dmap adsorbed on Al-terminated θ-CuAl2(001), dmap: 1-dimethylamino-2-propoxide; rev-vdW-DF2 (remark: this method missed its lab check); formation energy (against CH4(g), H2O(g), NH3(g) and H2(g)): 2.07 eV
B-ditantalum pentoxide, Sr_{Ta} center; HSE06; distance from the Sr atom to its nearest neighbour, O (charge -3): 2.24 Å; displacement of the Sr atom from the lattice site (charge -3): 0.17 Å
perovskite SrTiO3 supercell of 4 formula units with 2 Ti replaced by Ta and 1 Sr removed, most stable configuration found, fully relaxed, C2 symmetry, pseudocubic a ≤ b ≤ c, clamped single-domain values at 0 K; PBEsol (remark: the same calculation in r2SCAN+rVV10 missed its lab check; the cell is polar, so this may be a frozen ferroelectric's response; omits the quantum motion that keeps real SrTiO3 non-polar); permittivity between fields of ±1 MV/cm (along a): 184; polarization induced by 1 MV/cm (along a): 16.17 μC/cm²; energy density stored at 1 MV/cm (along a): 5.81 J/cm³
electron-impact polar dissociation of Mo(NH3) gas to Mo⁻ + NH3⁺; ωB97M-V//ωB97X-D3(BJ) (remark: not checked against measurements; a ground state's spin is unsure); thermochemical threshold energy at 0 K: 9.70 eV
wurtzite-structure Al0.75Sc0.25N with 8.33% of its cation sites occupied by Y, film orientation (0001), -1% biaxial strain, Al32Sc12Y4N48 simulation cell, one quasi-random structure; r²SCAN+rVV10 (remark: this method missed its lab check); optical permittivity perpendicular to c: 5.03; optical permittivity along c: 5.20
indium gallium zinc oxide (space group No. 10), N_{i} center, Ga and Zn ordered in rows, charge 0, C1 but nearly Cs symmetry, local vibrational mode: the highest of 2, mainly a stretch of O-N; r2SCAN (remark: its lab check passed, but had no case like this); harmonic wavenumber: 1165 cm-1; harmonic wavenumber (¹⁵N in place of ¹⁴N at the defect's N): 1145 cm-1; harmonic wavenumber (¹⁸O in place of ¹⁶O at an O 1.35 Å from the defect's N): 1134 cm-1
gas-phase dissociative ionization e⁻ + TiEtCl2 → TiCl2 + C2H5⁺ + 2 e⁻; r²SCAN-D4//ωB97X-D3(BJ) (remark: not checked against measurements); thermochemical threshold energy at 0 K: 10.67 eV
tungsten silicide (space group No. 139), unsupported (110) film with a thickness of 0.68 nm, made, 3 layers of atoms, upper face decorated with ordered fluorine adatoms (5.6 nm⁻²), J ∥ [1-10], T = 300 K; PBEsol on rescaled r²SCAN geometries (remark: not checked against measurements); ballistic conductance per width (Fermi level shifted by -0.2 eV): 3.52 G₀/nm; ballistic conductance per width (Fermi level shifted by -0.1 eV): 4.86 G₀/nm; ballistic conductance per width (Fermi level shifted by +0.1 eV): 5.07 G₀/nm; ballistic conductance per width (Fermi level shifted by +0.2 eV): 4.70 G₀/nm
wurtzite GaN with 16.7% Zn and 16.7% Ti on the cation sublattice, (0001) film, +2% biaxial strain, one Ga32Zn8Ti8N48 SQS, single-domain; LDA (remark: the same calculation in r2SCAN+rVV10 missed its lab check); piezoelectric constant d33,f of a clamped film (along its normal): 5.41 pm/V
Pd (space group Fm-3m), in tension along [110], other stresses relaxed; r2SCAN (remark: not checked against measurements; a lower, probably false magnetic state was set aside; run without spin, though a magnetic state lies lower at the highest stress); engineering tensile strain at the peak stress: 10 %
4H-carborundum (space group No. 186), Sn_{C} center, 4H phase, 1×10²⁰ cm⁻³ defects on C h sites, charge state +2, without free-carrier scattering, orientationally averaged; r²SCAN + T-matrix and Boltzmann transport (remark: this method missed its lab check on dopants that give free carriers; rough, as its electronic state depends on the k-points); lattice thermal conductivity at 300 K (with only the defect's mass change): 157 W/(m K)
OH-terminated amorphous SiO2 (4.1 OH nm⁻²), band of the bend of OH bonded to Si (2 modes per cell) at the reacting site after the step O-H* + Si(nPr)(OMe)3 → O-Si(nPr)(OMe)2* + MeOH, cell area 1.5 nm²; r²SCAN+rVV10 (remark: one small patch, and a learned potential made the glass; the product may have lower forms); share of the named motion in the band: 51 %
Zn+Zr co-substituted rocksalt AlN (cation-site fractions: 25% Zn, 25% Zr), fully relaxed, single Al24Zn12Zr12N48 SQS; r2SCAN (remark: the same calculation in r2SCAN+rVV10 missed its lab check); energy relative to the wurtzite phase: 258.3 meV per formula unit
3-atom Rh cluster on the β-Si3N4(10-10) surface terminated by 4.5 NH2 and 4.5 NH per nm², minimum-energy configuration found, non-reacted with the surface; r²SCAN+rVV10 (remark: this method missed its lab check; an atom lies within the surface; may include a change of the surface itself; the flat form isn't level); binding energy per atom against isolated adatoms (positive if bound): 0.92 eV; energy to detach one atom as an isolated adatom: 1.99 eV
hydrogen-containing amorphous carbon (36 at.% H, cell formula C96H54), one NO molecule, bottleneck of one cell, d(center–nearest atom) = 1.7 Å in the unperturbed host, guest–host d_min = 1.81 Å for N···H; transition-state theory on r²SCAN+rVV10 (remark: not checked against measurements; the glass is a bond-switching model; the search can miss sites where the gas takes an electron or reacts; uncertain by an order of magnitude or more; a real film may be far more permeable); log10 of the permeability in mol/(m s Pa) (that cell's, dilute gas, 200 °C): -23.3; log10 of the permeability in mol/(m s Pa) (that cell's, dilute gas, 400 °C): -20.8
platinum, Mn_{Pt} center; PBEsol (remark: this method missed its lab check); relaxation volume: -1.9 Å³; slope of the formation energy with tensile biaxial strain in the (111) plane: 27 meV/%; slope of the formation energy with tensile strain under uniaxial stress along [100]: 6 meV/%
gaseous InMe2(NCO), name: (isocyanato)dimethylindium; PBE0-D3(BJ)//ωB97X-D3(BJ) (remark: not checked against measurements); vertical ionization energy: 9.35 eV; adiabatic ionization energy: 8.84 eV; adiabatic electron affinity: 0.96 eV; anion vertical detachment energy: 1.88 eV
gaseous Ti(vinyl)(OMe)3, name: trimethoxo(vinyl)titanium; binary-encounter-Bethe (BEB) theory on Hartree-Fock orbitals with an ωB97M-V threshold (remark: not checked against measurements; Hartree-Fock's electronic state may differ from DFT's); electron-impact ionization rate coefficient (Maxwellian electrons, kT = 2 eV): 4e-16 m³/s; electron-impact ionization rate coefficient (Maxwellian electrons, kT = 3 eV): 3.3e-15 m³/s; electron-impact ionization rate coefficient (Maxwellian electrons, kT = 5 eV): 2.3e-14 m³/s; electron-impact ionization rate coefficient (Maxwellian electrons, kT = 10 eV): 1.3e-13 m³/s
diffusion of O within the plane of the Σ3 (111)/[1-10] symmetric tilt GB of FCC Al; PBEsol (remark: the same calculation in r2SCAN missed its lab check); activation energy including any defect formation (along [1-10]): 0.78 eV; activation energy including any defect formation (along [11-2]): 0.78 eV; activation energy in the easiest direction minus the bulk's: -0.25 eV; activation energy in the easiest direction minus the bulk's, plus the segregation energy: -0.25 eV
isolated system of one neutral oxygen atom and one neutral iridium atom, lowest electronic state found, classical scattering, repulsive part of the potential, vs. center-of-mass energy; scalar-relativistic LDA (remark: not checked against measurements); momentum-transfer cross section (at 100 eV): 2.72 Å²; momentum-transfer cross section (at 300 eV): 1.74 Å²; momentum-transfer cross section (at 1000 eV): 0.939 Å²; momentum-transfer cross section (at 3000 eV): 0.459 Å²
H loss from adsorbed cyclopentadienyl to give cyclo[CCHCHCHCH]* and H* on Rh(211); harmonic transition-state theory on optB88-vdW//rev-vdW-DF2 (remark: the same calculation in rev-vdW-DF2 missed its lab check on barriers); log10 of the forward rate constant in s⁻¹ (200 °C): 5.2; log10 of the forward rate constant in s⁻¹ (300 °C): 6.7; log10 of the forward rate constant in s⁻¹ (400 °C): 7.7; log10 of the backward rate constant in s⁻¹ (300 °C, per site at unit coverages): 7.2
a free-standing (100) film of 6 cation layers cut from monoclinic (P21/c) HfO2, with 2 HF taken up on each face per 27 Å² cell; r²SCAN+rVV10 (remark: not checked against measurements); effective coordination number in cation layer 1 (counted from the surface, mean of both faces): 6.6; effective coordination number in cation layer 2 (counted from the surface, mean of both faces): 6.8; effective coordination number in cation layer 3 (counted from the surface, mean of both faces): 6.8
[Hf(NH3)(OH)4(H2O)] species in an aqueous medium, singlet with a distorted octahedral ligand arrangement; ωB97M-V/SMD//B3LYP-D4 with no outer waters; intrinsic atomic orbital charge on Hf: 1.67 e; intrinsic atomic orbital charge on the ammonia ligand: 0.20 e; mean intrinsic atomic orbital charge per hydroxide ligand: -0.51 e; intrinsic atomic orbital charge on the water ligand: 0.17 e; intrinsic atomic orbital charge on the most positive H: 0.435 e
amorphous 10:1:1 indium-gallium-zinc oxide, In atom (bonded to 6 O; 2.82 Å from the defect) at interstitial H (charge -1; as a hydroxyl; nearest metals In at 2.6 Å, Ga at 2.6 Å, Ga at 2.8 Å, In at 2.8 Å and In at 3.1 Å); HSE06 on r²SCAN geometries (remark: such values missed their lab check, which had only other elements; a learned potential made the glass; it may ionize in a larger cell; metals trap two of the electrons, and in HSE06 such forms are almost never as stable as charge +1; includes a lasting rearrangement of the glass); quadrupole coupling C_Q of ¹¹⁵In: 195 MHz
cristobalite-like germanium(IV) selenide (space group No. 122), vanadium substitutional on Ge; HSE06 (remark: a charge may not be stable; a further charge may be stable; this method missed its lab check); lowest stable charge: -3 e
amorphous 1:3:2 indium-gallium-zinc oxide, O atom (bonded to 1 Ga and 2 Zn; 3.64 Å from the defect) at an O vacancy holding one H (charge -1; as H on metal; the missing O was bonded to 3 Ga and 1 Zn; nearest metals Ga at 2.0 Å, Ga at 2.2 Å, Ga at 2.4 Å, Zn at 2.4 Å and Ga at 3.0 Å); r2SCAN (remark: such values missed their lab check; a learned potential made the glass; it may ionize in a larger cell; metals trap two of the electrons, and in HSE06 such forms are almost never as stable as charge +1; includes a lasting rearrangement of the glass); quadrupole coupling C_Q of ¹⁷O: 5.36 MHz; field-gradient asymmetry η: 0.31
gaseous ZrCl(NH2), name: amidochlorozirconium; r²SCAN-D4//ωB97X-D3(BJ) (remark: the singlet is spin-contaminated, so the true gap may differ much; a ground state's spin is unsure); electronic energy of the singlet relative to the triplet: 0.12 eV
wurtzite-structure GaN with 16.7% of its cation sites occupied by In, film orientation (0001), +1% biaxial strain, Ga40In8N48 simulation cell, one quasi-random structure; LDA (remark: not checked against measurements); static permittivity perpendicular to c (at fixed strain): 10.64; static permittivity along c (at fixed strain): 11.57
an O vacancy near the interface of Hf0.5Zr0.5O2/SiO2 on Si(001), 0.8 Å into the amorphous SiO2 from interface 3, the second interface of SiO2 with Hf0.5Zr0.5O2, at a site bonded to 1 Hf + 1 Si + 1 Zr; HSE06 (remark: one site in one model; shallow levels aren't counted; the defect moves or rebonds away from this site); stable charge across the gap of Si: 0.00 e
clean (0001) surface of ruthenium, band of the symmetric C-H stretch of CH2 bonded to C and S (one mode per cell) at the reacting site after the step EtSH → SEt* + H* (EtSH dissociates at a bond to H), cell area 1.0 nm²; r²SCAN+rVV10 (remark: the product may have lower forms); mean length of the stretching bonds: 1.093 Å; Cartesian force constant between the bond's two atoms (along the bond): 30.4 eV/Å²
gaseous NiO2⁺, doublet, cation of: nickel dioxide; r²SCAN-D4//ωB97X-D3(BJ); electronic energy of the sextet relative to the doublet: -0.01 eV
tantalum heminitride (space group No. 162), Sn diffusion via vacancies, substituting for Ta, as a complex with a vacant Ta site; r2SCAN; Bader charge of Sn (at the transition state): 0.25 e; magnetic moment of Sn (at the transition state): 0.0 μB; relaxation volume (at the transition state): 3.6 Å³; shortest Sn-N distance (at the transition state): 2.31 Å; shortest Sn-Ta distance (at the transition state): 2.85 Å